Calculated properties

one Ti atom on free-standing monolayer 1H-MoS2 with two S vacancies, one in each face and as close as they can be by rev-vdW-DF2 on r2SCAN+rVV10 geometries (remark: the same calculation in r2SCAN+rVV10 missed its lab check) -> E_sheet + E_free atom − E_sheet+atom at the most stable site 5.23 eV, relative energy of the permeation transition state (reference: isolated atom) -1.73 eV, relative energy of the deepest site (zero: adatom on pristine sheet) -2.51 eV, transition-state energy for passing through the sheet, relative to an adatom on the pristine sheet 0.99 eV
the Ir2Si-terminated MnP-type IrSi(101) / 7.3 F atoms per nm² / Ir2Si-terminated MnP-type IrSi(101) junction, listed from the bottom up, close-packed rows parallel, the two leads twinned by r2SCAN meta-GGA (remark: an idealized interface; a lower structure may exist) -> ⟨q_Bader⟩ of interlayer F -0.88 e, nearest-neighbor F-Si distance (shortest) 1.60 Å, nearest-neighbor F-Ir distance (shortest) 2.48 Å
gaseous ZnHPh, name: hydrido(phenyl)zinc by ωB97M-V//ωB97X-D3(BJ) (remark: the ion is at best metastable) -> contribution of zinc 4s atomic orbitals to the molecular orbital holding the excess electron in the relaxed anion 32 %, contribution of hydrogen 1s atomic orbitals to the molecular orbital holding the excess electron in the relaxed anion 13 %, contribution of carbon 2p atomic orbitals to the molecular orbital holding the excess electron in the relaxed anion 8 %, contribution of carbon 2s atomic orbitals to the molecular orbital holding the excess electron in the relaxed anion 5 %, contribution from outside the free atoms' occupied shells to the extra electron's orbital in the optimised anion 42 %, root-mean-square radius of the excess electron's orbital at the optimized anion geometry 2.4 Å
the gas-phase dissociative ionization e⁻ + PCl2(NCO) → PCl2⁺ + NCO + 2 e⁻ by ωB97M-V//ωB97X-D3(BJ) (remark: not checked against measurements) -> reaction threshold energy from thermochemistry at 0 K 12.09 eV